InGaZnO4 [P2/m], Zn on Ga's site next to Zn on Ga's site, Ga and Zn ordered in rows, charge +1, spin 3/2, about Cs symmetry, nucleus: Ga with 5 O at 1.84 to 2.15 Å, 3.97 Å from the atom with the most spin, mean of 2 alike / HSE (remark: the sign means little, as η is near 1) / nuclear quadrupole coupling constant (NQCC) of gallium-69 -18.9 MHz / EFG asymmetry parameter η 0.93
hydroxylated monoclinic HfO2(-111), with 2.3 terminal OH and 2.3 bridging OH per nm², band of the Hf-O stretch of OH bonded to Hf (mixed with the motion of the slab's own bonds; torsion of OH bonded to Hf; one mode per cell) at the reacting site before the step O-H* + HfCl4 → O-HfCl3* + HCl, 1.3 nm² cell / r2SCAN+rVV10 (remark: not checked against measurements; less sure, as it couples to atoms that were held) / absolute IR intensity A per cell (E-field perpendicular to the surface) 1.3 km/mol